Simulation summary

formula & symmetry & theory & remark & mixing energy relative to Mn5Ge3 and Fe5Ge3 in the Im-3m structure [meV atom⁻¹] \\
\hline
MnFe4Ge3 & Im-3m & HSE & doubtful: it includes the strain energy of another functional's geometry & 12.27 \\